At the r2SCAN+rVV10 with independent particles and HSE06's gap, where absorption reaches 1 per μm level, HfK$_{2}$Lu$_{2}$O$_{6}$ in C2/m (gap: HSE06, wavelength: 589, thickness: 500) (remark: by direct transitions alone, 0.08 eV above the indirect gap) shows an optical absorption edge taken at α = 1 μm⁻¹ of 5.93 eV.
According to r2SCAN+rVV10, ClNbSe in P$\bar{3}$m1 has a net magnetization of 0.00 μB/atom.
At the the Bethe-Salpeter equation (on r2SCAN's bands) level, BaCl$_{6}$Pb$_{2}$ in P31m shows a lowest singlet exciton binding energy from the Bethe–Salpeter equation of 0.423 eV, an energy of the first bright exciton relative to the lowest singlet exciton of 338 meV and a ΔE$_{ST}$ of 228.4 meV.
At the r2SCAN meta-GGA level, As$_{2}$CTa$_{3}$ in P6$_{3}$/mmc shows a resistivity ρ at 300 K of 22.8 μΩ·cm.
According to r2SCAN meta-GGA, LaZn2Sn2 in I4/mmm has an ω$_{max}$(Γ) without LO-TO splitting of 239 cm^-1, a frequency of the lowest-lying optical mode of 65 cm^-1 and a La vibrational wavenumber (in phase with its own images) of 66 cm^-1.
At the r2SCAN meta-GGA level, YbCu2Si2 in I4/mmm shows an ω$_{max}$(Γ) without LO-TO splitting of 442 cm^-1, a frequency of the lowest-lying optical mode of 118 cm^-1 and a r.m.s. frequency √⟨ω²⟩ of the vibrational modes of 226 cm^-1.
At the rev-vdW-DF2 level, ClF$_{3}$Hf in Cmcm shows a D$_{calc}$ of 5.16 g/cc and a decomposition energy ΔE$_{d}$ (compound minus competing phases) of 76 meV per atom.
At the r2SCAN+rVV10 level, H$_{4}$K$_{3}$Na in R$\bar{3}$m shows an atomic volume of 19.9 Å³/atom.
At the r2SCAN meta-GGA level, SrMgIn3 in I-4m2 shows an atomic volume of 27.9 Å³/atom.
According to time-dependent LDA, EuRbS$_{2}$ in R$\bar{3}$m has a position of the main maximum of −Im(1/ε) in TD-DFT of 22.4 eV.
At the r2SCAN+U level, MnNi$_{2}$O$_{6}$Zn in R3 shows an atomic volume of 9.4 Å³/atom.
At the r2SCAN meta-GGA level, B$_{2}$Li$_{3}$O$_{6}$Sc in P1 shows an enthalpy of formation of -2.77 eV/atom.
At the r2SCAN meta-GGA level, NaP$_{2}$SbSe$_{6}$ in R3 shows an atomic volume of 27.7 Å³/atom.
At the r2SCAN meta-GGA level, HfN$_{2}$Th in R$\bar{3}$m shows a lowest plasma energy ħω_p over all polarisations of 4.17 eV, a fraction of incident solar radiation absorbed by a flat surface of 32 %, a Q$_{LSP}$ (−ε′/ε″) at 633 nm of 1.77, a reflectivity R(λ = 633 nm) of 78 %, a difference in reflectivity between polarization directions at a wavelength of 633 nm of 5 points and a ratio of the two largest principal plasma energies (smaller/larger) of 1.
According to DFT (PBEsol), PPoZr$_{2}$ in R$\bar{3}$m has a net magnetization of 0.00 μB/atom.
At the Boltzmann equation in PET-MAD, on a structure that the potential relaxed and DFT didn't level, marcasite-type OsP$_{2}$ in Pnnm (temperature: 300, grain: 50) shows an average lattice thermal conductivity at room temperature from the Boltzmann transport equation with a machine-learned potential of 36.49 W/(m K), a κ$_{L}$ along the highest-κ$_{L}$ direction (BTE, MLIP, 300 K) of 37.67 W/(m K), a lattice thermal conductivity along the least conductive direction at room temperature (BTE, machine-learned potential) of 35.46 W/(m K), a ratio of κ$_{L}$ along the most conductive direction to that along the least conductive at room temperature (Boltzmann transport, ML interatomic potential) of 1.06, a mean lattice contribution to the thermal conductivity at room temperature with all elements monoisotopic (Boltzmann equation, machine-learnt potential) of 37.17 W/(m K) and a mean relative phonon linewidth at room temperature (BTE, machine-learning potential) of 0.5 %.
At the a learned potential, which relaxed it where DFT didn't level, CS$_{2}$Ti$_{2}$Tl in P$\bar{3}$m1 shows a volume V from ML-potential-only geometry optimization of 16.23 Å³/atom, an energy of formation from structural optimisation using only a machine-learning force field of -1.026 eV/atom and an energy above hull (E$_{hull}$) from relaxation with only a machine learning interatomic potential of 88 meV per atom.
At the r2SCAN+rVV10 level, AuNTi$_{2}$ MAX phase shows a D$_{calc}$ of 9.64 g/cc, a decomposition energy ΔE$_{d}$ (compound minus competing phases) of 39 meV per atom, a cohesion energy of 5.87 eV/atom and a DOS at E$_{F}$ of 0.36 per eV per atom.
According to r2SCAN+rVV10, AuCsMnTe$_{2}$ in Cmme has a maximum local magnetic moment of 4.28 μ_B, a magnetisation μ$_{0M}$ of 0.00 T and an energy of the lowest non-ferromagnetic order relative to the ferromagnetic state of -166 meV per magnetic atom.
According to r2SCAN meta-GGA, C$_{4}$CaLu in I4$_{1}$/amd has a D$_{calc}$ of 5.24 g/cc, a cohesion energy of 6.36 eV/atom and a DOS at E$_{F}$ of 0.12 per eV per atom.
At the r2SCAN+rVV10 level, needle-like HfSe$_{3}$Sr shows an electron band mass of 0.51 m_e.
At the r2SCAN, of the electrons alone, at long wavelengths level, F$_{2}$Pb in P$\bar{3}$m1 shows a birefringence δ of 0.105 and an optical index n of 1.855. In the lab, F2Pb (phase not stated) shows a refractive index of 1.761 (at 632.8 nm).
According to DFT (PBE), B$_{4}$MnOs in P$\bar{6}$m2 has an atomic volume of 8.4 Å³/atom.
At the r2SCAN meta-GGA level, PdSn3 in Cmce (no spin) shows an enthalpy of formation of -0.19 eV/atom.
According to DFT-LDA, BiIn$_{2}$Pb$_{4}$ in R$\bar{3}$m has an atomic volume of 28.1 Å³/atom.
According to r2SCAN meta-GGA, half-Heusler LiMgSb has a calculated band gap of 1.33 eV.
At the r2SCAN, on the structure from HSE06 level, AsCdP in I2$_{1}$2$_{1}$2$_{1}$ shows a high-frequency dielectric constant calculated with r2SCAN of 10.96.
According to r2SCAN+rVV10, Rb2KGe3Cl9 in P-1 has a net magnetization of 0.00 μB/atom.
According to r2SCAN meta-GGA, Cu$_{2}$Li$_{2}$Pd$_{3}$ in P$\bar{3}$m1 has a calculated band gap of 0.00 eV.
At the r2SCAN+rVV10 level, As$_{2}$BeCa in P4/nmm shows an atomic volume of 18.8 Å³/atom.
At the r2SCAN meta-GGA level, In2TiO5 in Pnma shows a D$_{calc}$ of 6.23 g/cc, a decomposition energy ΔE$_{d}$ (compound minus competing phases) of 0 meV per atom and a cohesion energy of 5.36 eV/atom. As measured, it has a density of 6.25 g/cm³ (measured density).
At the r2SCAN meta-GGA level, RhSi$_{3}$Sm in I4mm shows an atomic volume of 17.2 Å³/atom.